formula  space group  case  theory  remark  result
BClBr⁻ formation by electron attachment to gas-phase BClBr2 with loss of a neutral bromine atom  -  -  ωB97M-V//ωB97X-D3(BJ)  not checked against measurements  thermodynamic energy threshold E_thr at 0 K 2.69 eV
gas-phase dissociative electron attachment e⁻ + ZrCl3(OtBu) → ZrCl2(OtBu) + Cl⁻  -  -  PBE0-D3(BJ)//ωB97X-D3(BJ)  not checked against measurements  thermodynamic energy threshold E_thr at 0 K 1.47 eV
reaction Al(C2H5)3(g) + 1/3 [CuI]3(g) → Cu(s) + Al(C2H5)2I(g) + 1/2 C2H4(g) + 1/2 C2H6(g)  -  -  r²SCAN+rVV10//rev-vdW-DF2  this method missed its lab check, putting depositions too far uphill  ΔE_rxn (electronic) -1.06 eV; Gibbs reaction energy at 200 °C, all gases at 1 bar each -1.43 eV; Gibbs reaction energy at 300 °C, all gases at 1 bar each -1.51 eV; Gibbs reaction energy at 400 °C, all gases at 1 bar each -1.59 eV
HfSiO4 (hafnium silicate)  I41/amd  B interstitial (B_i), growth conditions chosen to minimise the dopant's formation energy, B chemical potential -0.15 eV referenced to the element  r²SCAN with HSE06 band edges  a lower state may be missing; an unsure finite-size correction; not checked against measurements  E_form at the VBM (q = +3) -7.91 eV; formation energy ΔE_f with the Fermi level at the center of the bandgap 2.96 eV
Ta2N (ditantalum nitride)  P-3m1  random distribution of S on the N sublattice, 36% of N sites, equivalent to 12.1 per 100 total lattice sites  r²SCAN on PBEsol geometries  -  density of states at the Fermi level 0.48 states/(eV atom)
InP(110) slab, initially bare, with H surface coverage of 10.9 atoms per square nanometre  -  reaction 1/2 H2(g) → H(surface), 1.47 nm² surface cell  r²SCAN+rVV10  this method missed its lab check on metals; a rebuilt layer, which a real surface needn't reach  average reaction energy from zero to this coverage -0.08 eV; average ΔE of reaction over the coverage range from 8.2 per nm² to the present coverage 0.38 eV
antipolar orthorhombic (Pbca) ZrO2 with Ga on 3.12% of the cation sites, Sc on 3.12% of the cation sites and compensating vacancies on 1.56% of the O sites  -  stress-free, one quasi-random Zr30GaScO63 cell  r²SCAN+rVV10  -  Ga effective coordination number 5.0; mean Ga bond length 1.970 angstrom; Zr effective coordination number 6.7; mean Zr bond length 2.145 angstrom; Sc effective coordination number 6.8; mean Sc bond length 2.178 angstrom
α-Al2O3  R-3c  interstitial H next to interstitial H, charge -1, spin 1/2, about C1 symmetry, nucleus: O with 4 Al at 1.86 to 2.11 Å and 1 H at 2.02 Å, 2.02 Å from the atom with the most spin  r²SCAN on HSE06 geometries  this charge is never the stable one  electric quadrupole interaction constant eQV_zz/h of O-17 1.94 MHz; spin-up minus spin-down electron count in the atom's Voronoi cell 0.060 electrons
4H-SiC  P63mc  V on Si's site, 4H polytype, quasi-cubic (k) Si site, charge +1, no free-carrier scattering, 1e20 defects/cm³  r²SCAN + T-matrix and Boltzmann transport  this method missed its lab check on dopants that give free carriers; the defect's scattering is probably a little low  average inverse phonon lifetime due to defects at 2 THz 0.18 ns⁻¹; average inverse phonon lifetime due to defects at 3 THz 0.97 ns⁻¹; average inverse phonon lifetime due to defects at 4 THz 3.6 ns⁻¹; average inverse phonon lifetime due to defects at 6 THz 56 ns⁻¹; average inverse phonon lifetime due to defects at 8 THz 130 ns⁻¹; average inverse phonon lifetime due to defects at 12 THz 62 ns⁻¹
amorphous InGaZnO4  -  O atom (neighbours Zn at 1.97 Å (which has 4 O), Zn at 1.98 Å (4 O), In at 2.09 Å (5 O), Zn at 2.27 Å (4 O); 2.37 Å from the defect) at an O vacancy (charge 0; the missing O was bonded to 1 In and 3 Zn; nearest metals Zn at 1.7 Å, Zn at 1.9 Å, In at 2.0 Å, Zn at 2.5 Å and Ga at 3.5 Å), 1 eV broadening, energy scale calibrated to ZnO's measured peak  LAK with a full core hole on r²SCAN geometries  not checked against measurements; a learned potential made the glass; it may ionize in a larger cell  X-ray absorption cross-section σ at O K-edge peak 1 of 3 0.93 Mb; absolute height of the 2nd of 3 peaks in the oxygen K-edge absorption spectrum 0.89 Mb; σ_peak (O K-edge XAS, peak 3 of 3) 0.36 Mb
alpha-quartz silica  P3221  Se incorporated on the O sublattice (Se_O), charge -1, spin 1/2, about C1 symmetry, nucleus: O with 2 Si at 1.60 to 1.61 Å, 3.47 Å from the atom with the most spin  hybrid DFT (HSE06)  this charge is never the stable one  ¹⁷O isotropic hyperfine coupling constant -11.2 MHz; anisotropic ¹⁷O hyperfine coupling constant b (A∥ = a + 2b) -0.86 MHz; electric quadrupole interaction constant eQV_zz/h of O-17 -5.39 MHz; quadrupolar asymmetry parameter η_Q 0.20; spin-up minus spin-down electron count in the atom's Voronoi cell 0.022 electrons; N_s↑ − N_s↓ in the atom's PAW sphere 0.001 electrons
a free-standing (110) film of 6 cation layers cut from tetragonal (P42/nmc) Hf0.5Zr0.5O2  -  indexed on a 3.6 × 3.6 × 5.2 Å cell, Hf and Zr in alternate planes, with 3 H2O taken up on each face per 26 Å² cell  r²SCAN+rVV10  not checked against measurements; some molecules are loosely bound and turn easily; sensitive to the arrangement of H; the k-mesh can miss a band edge  ionization energy (IE) on the side with the higher vacuum energy 6.23 eV; ionisation potential referenced to the lower of the two faces' vacuum levels 5.92 eV; E_vac − E_CBM at the surface with the higher vacuum level 1.41 eV; χ (surface with lower E_vac) 1.09 eV; calculated band gap E_g (counting any surface states) 4.83 eV